t-hafnia(100) slab, 9.0 Å film by PBE => ionization potential (IP) 5.02 eV
orthorhombic KAuS(100) slab (Cmcm, orthorhombic), 15.7 Å film by r2SCAN+D4 => ionization potential (IP) 4.51 eV
orthorhombic Ti₂N₂O(010) slab (Cmc2₁, orthorhombic), 6.1 Å film by PW91 => ionization potential (IP) 4.50 eV
trigonal SrZn₂Sb₂(112̄0) slab (P3̄m1, trigonal), 4.5 Å film by PBEsol => ionization potential (IP) 4.27 eV